First-principles data

6H-carborundum (P6<sub>3</sub>mc), initialized in form 2 of P63mc; DFT (PBEsol); energy relative to the P63mc (form 1) structure: 0.20 meV/atom
cubic AsO<sub>3</sub>Pb (Fm-3m); MACE-MPA-0 (machine-learned potential) (remark: without LO-TO splitting); highest zone-center phonon: 504 cm⁻¹
rhombohedral CoCu<sub>2</sub>Ni<sub>2</sub> (R-3m); DFT (PBEsol); formation energy: 0.01 eV per atom
tetragonal MnNiSiV (I-4m2), at a pressure of 16 GPa; MACE-MPA-0 (machine-learned potential); volume: 10.6 Å³ per atom